At the HSE06 hybrid DFT level, Ca2LaGa3HfSi2O14 [C2] shows a calculated energy gap of 5.86 eV.

According to r2SCAN meta-GGA, a (101)-oriented La2HfRuO6 surface [No. 14] (remark: may be polar) has a surface energy per unit area of 1.55 J/m².